Computed values

| crystal | space group | case | functional | remark | vacuum work function [eV] | lab value |
|---|---|---|---|---|---|---|
| LuNbS6 | No. 6 | sheet, 1-layer | DFT-LDA | - | 6.0 | - |
| CoPdNi2 | No. 12 | (010) facet, slab thickness = 7.8 Å | GGA-PBE | - | 4.5 | - |
| YTi2Ga4 | No. 139 | (101) facet, slab thickness = 4.2 Å | r²SCAN | - | 4.5 | - |
| ZrNbZn2 | No. 38 | (010) facet, slab thickness = 9.5 Å | GGA-PBE | - | 3.5 | - |
| PtNiGe2 | No. 11 | (010) facet, slab thickness = 7.3 Å | GGA-PBE | - | 4.6 | - |
| MoS2 | - | Sb substituting for S in a sheet, 12.5% Sb | GGA-PBEsol | doubtful | 5.2 | - |
| AlPS3 | - | sheet | vdW-DF2 | - | 5.3 | - |
| rocksalt ZrC | - | (110) facet, slab thickness = 11.6 Å | r²SCAN | - | 3.4 | ZrC (Fm-3m): work function 3.8 eV |
| Ni3Cd2Sn2 | No. 12 | (001) facet, slab thickness = 14.7 Å | r²SCAN | - | 4.2 | - |
| ordered In0.25Al0.75 | - | (0001) film, approx. thickness 8 Å, Cd instead of the outermost In | MS2 | doubtful | 3.9 | - |
| CaFe2P2 | No. 139 | (101) facet, slab thickness = 3.6 Å | vdW-DF | doubtful | 4.5 | - |
| LaNiZnSi | No. 65 | (100) facet, slab thickness = 10.4 Å | GGA-PBE | - | 3.6 | - |